We ran PBE on a neutral W vacancy (site 4 of 4) in WGeSi (Pm) (24-atom cell) and found that its average outward movement of the atoms coordinating the defect site is -0.056 Å and its maximum change in position of a host atom is 0.136 Å.

When a neutral C vacancy in TaNbC2 (R-3m) (28-atom cell) is calculated with PBEsol, the average outward movement of the atoms coordinating the defect site is 0.098 Å and the maximum change in position of a host atom is 0.104 Å.